Simulation summary

- tetragonal SnCd4Se5 (space group I4/mmm), using the Cd4SnS5 cell parameters: r²SCAN computed E_gap 0.00 eV
- brookite TiO2 (space group Pbca), +2.25% shear strain between [100] and [001]: rigid-ion Morse (force field) (remark: without LO-TO splitting) highest Γ-point phonon frequency 864 1/cm; vs experiment: unstrained TiO2 (rutile, P42/mnm): highest zone-centre phonon = 826 cm⁻¹ (single crystal, B2g mode)